First-principles data

Ta2O5 in non-crystalline form, reaction Ta-O + CH3OH → Ta-OCH3 + H-O of one molecule with one Ta-O bond, at one 1.9 Å bond picked for a low transition state, with the attacked Ta bonded to 6 O, and the leaving O to 2 Ta at an angle of 130° to the bond, at the transition state by r2SCAN+rVV10 (remark: a learned potential made the glass; other bonds change too; the attacked bond doesn't fully break) => q_Bader(attacked Ta) 2.96 e, leaving O Bader charge -1.25 e, Bader effective charge of the O atom originating from the molecule -1.22 e, atoms-in-molecules (AIM) net charge of the transferred hydrogen 0.64 e